Simulation summary

Compound	Symmetry	Case	Theory	Remark	Result	observed
low quartz (silica)	-	(0001)-oriented surface, 7.3 Å thin film	HSE06@PBE	-	ionization energy 9.86 eV	SiO2 (amorphous): ionisation energy 9.4 eV
monoclinic ordered Sn$_{0.25}$Si$_{0.25}$Ge$_{0.5}$O$_2$	P2/m, #10	-	DFT-PBE	-	electron effective mass 0.24 electron masses	-
orthorhombic HfNb$_8$N$_9$	Imm2, #44	close dopant pair	PET-MAD-S 1.6 (machine-learned potential)	-	interaction energy of the pair (negative for attraction) 0.111 eV	-
tetragonal MnFeCo$_2$(110) surface	P4mm, #99	6.9 Å thin film	DFT-PBEsol	doubtful	magnetic moment 1.28 μB per atom	-
tetragonal cupric oxide	P4$_2$/mmc, #131	N$_{O}$, 12.5% N doping	DFT-PBE	-	density of states within about 0.4 eV of the Fermi level 0.520 states/eV per atom	-
CrMn2Te3	P-1	Li substituting for Cr, 1 in 4	DFT-PBEsol	-	lattice constant a 3.995 Å; lattice constant b 6.112 Å; lattice constant c 10.57 Å; mean distance from the doped site to its 8 nearest neighbours 2.853 Å; change in volume per atom 0.855 %	-
Cu2InAlSe4	P-3m1	(11-20) surface, 5.9 Å film	MACE-MPA-0 (machine-learned potential)	-	surface energy 0.19 J/m²	-
monoclinic ordered AsSbSe$_{0.5}$Te$_{2.5}$	Cm, #8	-	HSE06@PBE	-	computed widest gap near the Fermi level 0.583 eV; computed gap between filled and empty levels 0.583 eV	-
monoclinic InGaS$_3$(010) surface	Cm, #8	7.7 Å thin film	PET-OMat-S (machine-learned potential)	-	surface energy 0.24 J/m²	-
orthorhombic ordered GaP$_{0.75}$As$_{0.25}$	Amm2, #38	neutral P$_{i}$, 32-site supercell, all Δμ = 0 relative to the elemental phases	DFT-PBE	-	formation energy 3.31 eV	-
orthorhombic silver selenide	P2$_1$2$_1$2$_1$, #19	Pb$_{Ag}$ (10-fold site), site fraction 1/16	DFT-r2SCAN	-	lattice constant a 4.447 Å; lattice constant b 7.145 Å; lattice constant c 7.931 Å; mean distance from the doped site to its 10 nearest neighbours 3.217 Å; change in volume per atom 4.086 %	-
CuPt-ordered GaP$_{0.5}$As$_{0.5}$(11-20) surface	-	3.9 Å thin film	revPBE	-	electron affinity 3.55 eV	-